{"formula": "hexagonal-diamond Ge", "sg": "P63/mmc", "case": "-3% biaxial strain in the (0001) plane", "xc": "PET-OMat-S (machine-learned potential)", "strain energy [meV/atom]": 20.68, "average of the two in-plane principal stresses (tension taken as positive) [GPa]": -4.859}
{"formula": "As2 Se3", "case": "nanosheet", "xc": "GGA-PBEsol", "remark": "doubtful: it includes the strain energy of another functional's geometry", "ΔH_f [eV/atom]": -0.1}
{"formula": "As1 In3 Sb2", "sg": "Imm2, no. 44", "xc": "WC", "calculated E_gap [eV]": 0.0}
{"formula": "CdHg2STe2", "sg": "P3m1", "xc": "MACE-MPA-0 (machine-learned potential)", "ΔH_f [eV/atom]": -0.3}
{"formula": "Si4 Ta1 Ti3", "sg": "Pmmm, no. 47", "case": "-2% uniaxial deformation along [001]", "xc": "GGA-PBEsol", "length of lattice vector a [Å]": 3.586, "lattice constant b [Å]": 4.371, "c-axis length [Å]": 7.390, "ρ [g/cm^3]": 6.264, "mean distance to the closest neighbouring atom [Å]": 2.567, "shortest bond length from Si to its first coordination sphere [Å]": 2.547}
{"formula": "Ag2 Nb1 O6 Ta1", "sg": "C2/c, no. 15", "xc": "MACE-MPA-0 (machine-learned potential)", "ΔH_f [eV/atom]": -2.0}
{"formula": "Cd2 S1 Se1", "sg": "P4̄m2, no. 115", "xc": "PET-OMAD-S (machine-learned potential)", "single-crystal elastic constant C44 [GPa]": 21.59, "polycrystalline Poisson's ratio ν (Hill average)": 0.375, "longitudinal wave velocity of the polycrystalline aggregate [km s⁻¹]": 3.769, "polycrystalline shear wave velocity [km s⁻¹]": 1.687, "θ_D from elastic constants [K]": 190.3}
{"formula": "Fe1 Mn1 Pt6", "sg": "P4/mmm, no. 123", "xc": "SCAN", "remark": "doubtful: it includes the strain energy of another functional's geometry", "ΔH_f [eV/atom]": -0.5}